Computed values

crystal & system & functional & remark & result \\
\hline
free-standing (001) slab of tetragonal (P42/nmc) Hf0.5Zr0.5O2 with 8 cation layers & indexed on a 3.6 × 3.6 × 5.2 Å cell, Hf and Zr in alternate planes, with 2 × (O replaced by 2 F) on each face per 26 Å² cell & HSE06 on r2SCAN+rVV10 geometries & not checked against measurements; it may have no barrier to the lower form; only metastable; the k-mesh can miss a band edge & ionisation energy I measured to the upper of the slab's two vacuum levels 9.24 eV; ionisation energy on the lower-vacuum-level side 9.20 eV; E_vac − E_CBM at the surface with the higher vacuum level 3.63 eV; electron affinity of the surface with the lower vacuum level 3.59 eV \\
(10-10) slab in vacuum with 6 cation layers cleaved from bulk wurtzite ZnO (space group P6_3mc) & 2×1 cell, bare, doped with 2 N for O and 1 O vacancy per 34 Å² cell, dopants in the second cation layer & r2SCAN+rVV10 & not checked against measurements; the k-mesh can miss a band edge & ionization potential (IP) at the face nearest the dopants 5.30 eV; ionization potential on the side away from the dopants 5.71 eV; electron affinity (E_vac − EC), near-dopant face 4.61 eV; electron affinity χ on the far side of the film 5.02 eV; computed electronic band gap (counting any surface states) 0.69 eV \\